{"formula": "Sc5Co4Ga(101) surface", "sg": "P4/mmm", "case": "9.2 Å film", "xc": "PBEsol", "work function Φ [eV]": 3.70}
{"formula": "Co2Pd3Ni(11-20) surface", "sg": "P3m1", "case": "3.9 Å film", "xc": "PBEsol", "work function Φ [eV]": 4.71}
{"formula": "MoRh2Cu(100) surface", "sg": "I4/mmm", "case": "3.8 Å film", "xc": "r2SCAN", "work function Φ [eV]": 5.00}
{"formula": "HfTa5Mo6(001) surface", "sg": "Immm", "case": "20.4 Å film", "xc": "HSE06", "work function Φ [eV]": 4.80}
{"formula": "MgTiIrPt(100) surface", "sg": "I-4m2", "case": "4.1 Å film", "xc": "HSE06", "work function Φ [eV]": 4.21}
{"formula": "ordered MoSe0.5Te1.5", "case": "two-dimensional structure", "xc": "LDA", "remark": "doubtful", "work function Φ [eV]": 4.57}
{"formula": "Ti5In", "sg": "Amm2", "case": "(010) surface, 5.9 Å film", "xc": "r2SCAN+D3(BJ)", "remark": "doubtful: the cells may differ in a second way, such as a distortion that only some of them made, so their differences needn't come from the stated change", "work function Φ [eV]": 3.92}
{"formula": "Fe7Co2(10-10) surface", "sg": "P-3m1", "case": "6.9 Å film", "xc": "r2SCAN", "work function Φ [eV]": 4.20}
{"formula": "Ba5AgZn4(110) surface", "sg": "P4/mmm", "case": "5.7 Å film", "xc": "HSE06", "work function Φ [eV]": 2.37}
{"formula": "OsTlOCl4", "case": "two-dimensional structure", "xc": "HSE06", "work function Φ [eV]": 7.01}
{"formula": "V2In(110) surface", "sg": "I4/mmm", "case": "11.2 Å film", "xc": "PBEsol", "work function Φ [eV]": 4.55}
{"formula": "CaAuZn2", "case": "(010) slab, about 10 Å thick (on the ordered crystal's own axes), with Mg for the outermost Ca", "xc": "WC", "work function Φ [eV]": 3.13}
{"formula": "YB6(110) surface", "sg": "Pm-3m", "case": "8.6 Å film", "experimental value": "YB6 (Pm-3m): work function 2.22 eV (extrapolated to 0 K; increases linearly with temperature, thermionic emission)", "xc": "HSE06", "work function Φ [eV]": 5.28}
{"formula": "TaIr(101) surface", "sg": "I4_1/amd", "case": "10.6 Å film", "xc": "r2SCAN", "work function Φ [eV]": 4.87}
{"formula": "ordered Mg0.5Zn0.5Sc(110) surface", "sg": "P4mm", "case": "11.1 Å film", "xc": "PBEsol", "work function Φ [eV]": 3.40}
{"formula": "SrMgZn2Ge2(11-20) surface", "sg": "P-3m1", "case": "8.6 Å film", "xc": "GAM", "remark": "doubtful", "work function Φ [eV]": 3.08}
{"formula": "Sr2Ga3", "sg": "Cmcm", "case": "(001) surface, 4.3 Å film", "xc": "r2SCAN", "work function Φ [eV]": 2.62}
{"formula": "Sr2Pt2Al3", "sg": "C2/m", "case": "(001) surface, 12.9 Å film", "xc": "PBEsol", "work function Φ [eV]": 3.37}
{"formula": "La3Pd3Ge", "case": "(010) film, about 9 Å thick (on the ordered crystal's own axes)", "xc": "PBEsol", "work function Φ [eV]": 3.37}
{"formula": "NiTaO4(100) surface", "sg": "I4_1md", "case": "9.8 Å film", "xc": "SOGGA", "work function Φ [eV]": 6.71}
{"formula": "WPtAu(001) surface", "sg": "P4/nmm", "case": "12.3 Å film", "xc": "optB88-vdW", "remark": "doubtful", "work function Φ [eV]": 5.43}
{"formula": "Sr4Zn", "sg": "I4/m", "case": "(001) surface, 8.0 Å film", "xc": "PBEsol", "work function Φ [eV]": 2.64}
{"formula": "WRu3CoSi5(110) surface", "sg": "P4mm", "case": "8.2 Å film", "xc": "HISS", "remark": "doubtful: the k-mesh, or the interpolation on it, may be too coarse", "work function Φ [eV]": 4.89}
{"formula": "Pt4S2Se3Te3", "sg": "Cm", "case": "two-dimensional structure, 2 layers", "xc": "LDA", "remark": "doubtful", "work function Φ [eV]": 4.41}
{"formula": "MgYSc(001) surface", "sg": "P4/nmm", "case": "13.8 Å film", "xc": "v2-sregTM", "work function Φ [eV]": 2.96}
{"formula": "BaIrO3(10-10) surface", "sg": "P6_3mc", "case": "19.8 Å film", "xc": "HSE06", "work function Φ [eV]": 3.44}
{"formula": "BaAg2In2(100) surface", "sg": "P4/nmm", "case": "9.5 Å film", "xc": "PBEsol", "remark": "doubtful: the cells may differ in a second way, such as a distortion that only some of them made, so their differences needn't come from the stated change", "work function Φ [eV]": 3.55}
{"formula": "Ti3AuAl2(010) surface", "sg": "Cmmm", "case": "5.9 Å film", "xc": "MS-PBEl", "work function Φ [eV]": 3.91}
{"formula": "WIr2In(110) surface", "sg": "P4/mmm", "case": "8.1 Å film", "xc": "PBEsol", "work function Φ [eV]": 4.73}
{"formula": "Rh2Cu5(110) surface", "sg": "C2/c", "case": "8.3 Å film", "xc": "LDA", "work function Φ [eV]": 4.94}
{"formula": "HfPd4Zn5", "sg": "P4/mmm", "case": "(101) surface, 12.1 Å film", "xc": "HSE06", "work function Φ [eV]": 4.19}
{"formula": "SrMgCu2Ga2(11-20) surface", "sg": "P-3m1", "case": "6.4 Å film", "xc": "HSE06", "work function Φ [eV]": 3.76}